Computed values

With r2SCAN meta-GGA, we obtain for the 119Sn Mössbauer spectrum of orthorhombic Rh2CuSn2 (space group Pmma, no. 51) a site-averaged isomer shift δIS (CaSnO3 or SnO2 reference) of 1.66 mm/s.
Calculations on orthorhombic La2NiGe (space group Pnma, no. 62) with r2SCAN meta-GGA yield a Re(ε) at 633 nm of 1.4 and an imaginary permittivity ε″ at 633 nm of 19.
With r2SCAN+rVV10, we obtain for Cs2KCu3P2 (space group R-3m) a me* of 0.71 m0.
With r2SCAN meta-GGA, we obtain for trigonal RuRh2Pd2 (space group P-3m1, no. 164) an imaginary dielectric function ε2 (interband only) at 3 eV of 15 and an imaginary dielectric function ε2 (interband only) at 5 eV of 4.1.